Calculated properties

Calculations on an In atom (neighbours O at 2.06, 2.10, 2.13, 2.14 and 2.40 Å; nearest metal Ga at 3.22 Å) in amorphous InGaZnO4 of low density (5.53 g/cm³) (defect-free, quenched sample 6) with LAK ΔSCF on r2SCAN geometries (remark: not checked against measurements; a learned potential made the glass) yield a ΔE_B(In 3d) with respect to the pristine-film In average of 0.07 eV.